Computed values

Task: estimate the HSE result for a B-on-N antisite neighboring a Mg-on-B substitution in hexagonal boron nitride (at the measured lattice, charge +2, spin 1/2, about Cs symmetry, nucleus: B with 2 N at 1.42 to 1.48 Å, 2.9 Å from the atom with the most spin, mean of 2 alike) (remark: in a test radical the isotropic part was over 25% off the all-electron value).
Answer: isotropic ¹¹B hyperfine coupling constant -0.15 MHz and A$_{dip}$(¹¹B) (A∥ = A$_{iso}$ + 2A_dip) 4.97 MHz